Computed values

bare alpha-quartz SiO2 (0001) with bridging-oxygen (siloxane) termination, reaction GaMe3 → GaMe2* + Me* (dissociative adsorption), computational cell spanning 1.44 nm^2 by r2SCAN+rVV10 (remark: charges from the smooth valence density) -> Bader charge of the reacting Si atom at the transition state 3.12 e, Bader charge of the reacting O atom at the transition state -1.51 e, Bader charge of the reacting Ga atom at the transition state 1.39 e, Bader charge of the reacting C atom at the transition state -0.71 e